{"formula": "clean Pt(111) surface", "case": "adsorbed product of the step OH* → O* + H* (earlier: OH is adsorbed alone), coverage = 0.94/nm2", "xc": "r2SCAN on r2SCAN+rVV10 geometries", "remark": "the program warned about the relaxation's electronic state; the product may have lower forms", "work function of the adsorbate-covered surface [eV]": 5.78}
{"formula": "dangling bond on a Si atom bonded to three N, with O added, near the interface of Si3N4 on the polar orientations of GaN", "case": "1.0 Å into amorphous Si3N4 from interface 2 (N face, (000-1), of GaN)", "xc": "HSE06 hybrid DFT", "remark": "one site in one model; the passivant also bonds to other atoms; this method missed its lab check", "isotropic HFCC (14N) of the atom with the largest spin population, charge state 0 [MHz]": 33.1}
{"formula": "*CHCCCHCHO → *CHCCCHCO + *H over Rh(100)", "xc": "RPBE//rev-vdW-DF2", "E_a from the adsorbed reactant [eV]": 0.49}
{"formula": "rutile SnO2", "case": "substitutional nitrogen on the oxygen site (N_O), M_tot = 1 μ_B at q = 0, M_tot = 0 μ_B at q = -1", "xc": "r2SCAN meta-GGA", "remark": "this method missed its lab check", "acceptor level (0/−) above E_v [eV]": 1.65, "acceptor level (0/−) below E_c [eV]": 0.13}
{"formula": "zinc-blende GaAs", "case": "substitutional zirconium on the gallium site (Zr_Ga), M_tot = 0 μ_B at q = +1, M_tot = 1 μ_B at q = 0", "xc": "r2SCAN meta-GGA", "remark": "from an extrapolated curve; such barriers missed their lab check, and real ones can be far lower", "classical activation energy for electron capture at charge +1, from the CC diagram [eV]": 0.00}
{"formula": "non-crystalline Zr2Al2O7", "case": "reaction Zr-O + H2 → Zr-H + H-O of one molecule with one Zr-O bond, bond with min. E_TS among those tested", "xc": "r2SCAN+rVV10", "remark": "barely checked against measurements; a learned potential made the glass; probably about 0.2 eV too low, to judge by coupled cluster on molecules; the search is unsure in glasses with a metal", "E_a (from the molecule's lowest state next to the bond) [eV]": 0.39}
{"formula": "C-type Y2O3", "case": "substitutional titanium on the yttrium site (Ti_Y), 6-fold O-coordinated Y site, mean distance 2.28 Å, total magnetic moment 0 μB for q = +1 and 1 μB for q = 0", "xc": "HSE06 + one-dimensional multiphonon theory", "remark": "other routes probably dominate; such values missed their lab check badly, and real capture can be far faster", "σ_n (direct multiphonon, 300 K, q = +1) [cm²]": 1.1e-15, "σ_n (direct multiphonon, 150 K, q = +1) [cm²]": 1.6e-15, "σ_n (direct multiphonon, 450 K, q = +1) [cm²]": 1.1e-15, "electron capture coefficient C_n at room temperature by direct multiphonon capture, initial charge state +1 [cm³/s]": 1.9e-08, "activation energy of the electron capture cross-section near 300 K, charge state +1 [eV]": 0.00}
{"formula": "a shorted capacitor of wurtzite Al0.67Sc0.33N (0001) between Ru(0001) electrodes", "case": "8 cation planes thick, ordered alloy with zigzag chains of the rarer cation, hcp Ru strained to fit the film, abrupt single-domain model, with 1 N added for each outermost cation at its top interface, polarized away from the top interface, at the interface that the polarization points away from", "xc": "r2SCAN+rVV10", "remark": "not checked against measurements", "number of contacts from film N to electrode Ru, normalized by interface area [per nm²]": 30.1, "smallest interatomic separation between film-side N and electrode-side Ru [Å]": 1.72, "mean separation of film N and electrode Ru atoms in contact across the interface [Å]": 1.98, "number of contacts from film Sc to electrode Ru, normalized by interface area [per nm²]": 7.2, "smallest interatomic separation between film-side Sc and electrode-side Ru [Å]": 3.46, "mean separation of film Sc and electrode Ru atoms in contact across the interface [Å]": 3.60}
{"formula": "NiHCl* on Al-terminated NiAl(100)", "xc": "r2SCAN+rVV10//rev-vdW-DF2", "remark": "the same calculation in rev-vdW-DF2 missed its lab check", "formation energy using bulk nickel and the gas-phase HCl molecule as references [eV]": -3.07}
{"formula": "iridium incorporated at one Si lattice site 0.4 Å beneath the TaSi2(10-12) surface (Si-terminated)", "xc": "r2SCAN+rVV10 on rescaled rev-vdW-DF2 geometries", "remark": "the same calculation in rev-vdW-DF2 missed its lab check on pure metals", "E_f(Ir_Si) with respect to solid Ir and Si [eV]": 1.05, "segregation energy ΔE_seg referenced to a like site 4.2 Å beneath the surface (negative values favour this site) [eV]": -0.29}
{"formula": "amorphous In-Ga oxide (In:Ga = 1:2)", "case": "O atom (bonded to 1 In and 2 Ga; 3.28 Å from the defect) at an O vacancy holding two H (charge 0; as two H on metals; the missing O was bonded to 3 Ga; nearest metals Ga at 1.9 Å, Ga at 2.3 Å, Ga at 2.7 Å, Ga at 3.0 Å and Ga at 3.3 Å)", "xc": "r2SCAN meta-GGA", "remark": "such values missed their lab check; a learned potential made the glass; includes a lasting rearrangement of the glass", "NQCC C_Q for ¹⁷O [MHz]": 6.31, "quadrupolar asymmetry": 0.61}
{"formula": "carbon on the oxygen site with added fluorine near the interface of a-Al2O3 on a-InGaZnO4", "case": "distance from interface 2 into the amorphous InGaZnO4: 6.3 Å", "xc": "HISS", "remark": "one site in one model; one charge is only metastable; the glass itself may hold the carrier; includes a wider rearrangement of the stack; its depth differs with its charge; the same calculation in HSE06 missed its lab check", "trap energy E_T − E_V for the +5/+4 transition, with respect to the a-InGaZnO4 valence band [eV]": 3.61}
{"formula": "clean β-Mo2N-structure W2N(001), tetragonal phase", "case": "ordered monolayer of the carboxylic acid C5H10O2 (R-COOH → RCOO* + ½ H2, R = butyl), surface density 3.64 molecules per nm², 2 in each cell", "xc": "rev-vdW-DF2", "remark": "not checked against measurements; the uncoated surface has a lower, rebuilt form", "ΔE_rxn per molecule (vs uncoated surface + gas, negative if favourable) [eV]": -3.14, "grafting energy per unit area from the vapour onto the ungrafted surface (negative = favourable) [eV/nm²]": -11.4}
{"formula": "an intermediate of the gas-phase ligand exchange InF3 + SiH2I2 → InF2I + SiH2FI", "case": "singlet, with both the old and the new bonds, off the path", "xc": "ωB97X-D3(BJ)", "Si–F distance (bond formed in the reaction) [Å]": 1.89, "Mayer bond order for the silicon–fluorine bond established in the course of the reaction": 0.53}
{"formula": "B diffusion along the Σ = 9 (221)[1-10] symmetric tilt boundary in body-centered cubic Mo", "xc": "DFT (PBEsol)", "remark": "the same calculation in r2SCAN missed its lab check", "interstitial B migration energy along [1-10] [eV]": 1.50, "interstitial B migration energy along [11-4] [eV]": 2.33}
{"formula": "Fd-3m Si with [Be_Si] = 1.5×10²¹ cm⁻³ (3.12% of lattice sites)", "case": "regularly spaced neutral dopants, constrained to the pristine r2SCAN cell, no SO coupling", "xc": "LAK on r2SCAN geometries", "remark": "the same calculation in HSE06 missed its lab check", "calculated ΔE_g (undoped host, same hole density, jellium background) [eV]": 0.064, "hole optical effective mass (undoped host, same hole concentration, jellium background) [m_0]": 0.456, "bare plasma energy of the undoped host with the same number of holes in jellium [eV]": 3.06}
{"formula": "WS2", "case": "primary W recoil, 2H stacking, CN = 6 (S), 150-atom cell, 0 K, cell parameters from r2SCAN+rVV10, launched in the [-1 0.5 0.5 0.29] direction, 24° off the nearest bond, miss distance 1.0 Å from the S atom 2.2 Å in front, one MD trajectory, 20.6 eV PKA", "xc": "r2SCAN molecular dynamics", "excess potential energy over the defect-free crystal at t = 10.19 fs [eV]": 2.88, "excess potential energy over the defect-free crystal at t = 12.81 fs [eV]": 4.15, "excess potential energy over the defect-free crystal at t = 18.51 fs [eV]": 5.98, "excess potential energy over the defect-free crystal at t = 28.21 fs [eV]": 7.32, "excess potential energy over the defect-free crystal at t = 41.76 fs [eV]": 10.55, "excess potential energy over the defect-free crystal at t = 64.7 fs [eV]": 12.56}
{"formula": "aqueous conversion of [Cd(SO4)2(H2O)4]²⁻ (octahedral, singlet, ligand bound by 2 sulfuryl O) to [Cd(SO4)2(H2O)3]²⁻ (octahedral, singlet, ligand bound by 3 sulfuryl O)", "case": "balanced by liquid water; ligand, in any protonation state: sulfate", "xc": "PBE0-D3(BJ)/SMD//B3LYP-D4 with no outer waters", "remark": "not checked against measurements", "standard Gibbs energy change at 25 °C [kJ mol⁻¹]": 9.7}
{"formula": "a single W adatom on Cu(100) with Co in a quarter of its top layer", "xc": "DFT (PBEsol)", "remark": "the same calculation in r2SCAN+rVV10 missed its lab check on metal adatoms; a lower site may have been missed; functionals disagree on its spin; the added element's arrangement is assumed; one such structure, met by chance", "E_ad from the free atom, after surface incorporation or rearrangement [eV]": -7.018}
{"formula": "reaction MoF5* + SiI3* → MoF4* + SiFI3* on Mo/Si-terminated tetragonal MoSi2(110)", "xc": "rev-vdW-DF2", "remark": "this method puts whole depositions too far uphill", "reaction energy with each species adsorbed separately [eV]": -0.89}
{"formula": "bare Ta(110) surface", "case": "ordered monolayer of the amine C18H39N (R-NH2 → RNH2*, R = octadecyl), surface density 5.21 molecules per nm², 2 in each cell", "xc": "rev-vdW-DF2", "remark": "not checked against measurements", "ΔE_rxn per molecule (vs uncoated surface + gas, negative if favourable) [eV]": -2.38, "grafting energy per unit area from the vapour onto the ungrafted surface (negative = favourable) [eV/nm²]": -12.4, "WF of the uncoated surface [eV]": 5.01}
{"formula": "[Ce(C2O4)(H2O)7]⁺ in aqueous solution", "case": "capped square antiprismatic, doublet, ligand bound by 2 carboxyl O; ligand, in any protonation state: oxalate", "xc": "ωB97M-V/SMD//B3LYP-D4 with 12 explicit outer waters", "Σq_IAO(outer H2O) [e]": 0.25}
{"formula": "SiO2(101) (α-cristobalite) with 4.9 F nm⁻²", "case": "ligand transfer F* + BF2Cl → Cl* + BF3, which hands Cl to a top Si atom (originally bonded to 3 O and 1 F), 1.63 nm² slab cell", "xc": "transition-state theory on r2SCAN+rVV10", "remark": "this method missed its lab check on barriers", "log10 of the pseudo-first-order rate constant in s⁻¹ per free site, from the gas at 1 Torr and 150 °C": -11.5, "log10 of the pseudo-first-order rate constant in s⁻¹ per free site, from the gas at 1 Torr and 250 °C": -9.1, "log10 of the pseudo-first-order rate constant in s⁻¹ per free site, from the gas at 1 Torr and 350 °C": -7.5, "log10(k/s⁻¹) from the adsorbed state at 150 °C": -4.0, "log10(k/s⁻¹) from the adsorbed state at 250 °C": -1.1, "log10(k/s⁻¹) from the adsorbed state at 350 °C": 0.8}
{"formula": "unsupported (0001) nanosheet of 6 cation layers taken from the wurtzite polymorph of GaN (P6_3mc)", "case": "(2×2) surface cell of 35 Å², Cl⁻ added to the positive face and H⁺ to the negative face, 4 of each", "xc": "r2SCAN+rVV10", "remark": "not checked against measurements; the relaxation didn't fully converge", "separation of cation layers 1 and 2 (layer 1 at the face with positive polarization charge) [Å]": 2.601, "separation of cation layers 2 and 3 (layer 1 at the face with positive polarization charge) [Å]": 2.605, "separation of cation layers 3 and 4 (layer 1 at the face with positive polarization charge) [Å]": 2.606, "separation of cation layers 4 and 5 (layer 1 at the face with positive polarization charge) [Å]": 2.607, "separation of cation layers 5 and 6 (layer 1 at the face with positive polarization charge) [Å]": 2.614}